| Compound | System | Functional | Remark | Transition-state energy (relative to the separated reactants) [eV] | Activation barrier (from the adsorbed state) [eV] | Shift of the transition-state energy by the inhibitor (inhibited less uninhibited surface, each at its best site) [eV] | Reaction energy (from the separated reactants to the adsorbed products) [eV] | Reaction energy (from the separated reactants to the separated products) [eV] |
|---|---|---|---|---|---|---|---|---|
| amorphous HfO2 with 6.7 OH per nm² | reaction O-H* + HfCl4 → O-HfCl3* + HCl at a full inhibitor layer of CF3C2H4SH (bound by CF3C2H4SH + OH* → C3H4SF3* + H2O; 3.3 per nm²), less one molecule per cell,, 1.19 nm² cell | HSE06-D3(BJ)//r²SCAN+rVV10 | not checked against measurements; one patch of a glass that a learned potential made | -0.74 | 0.90 | 1.02 | -0.89 | -0.64 |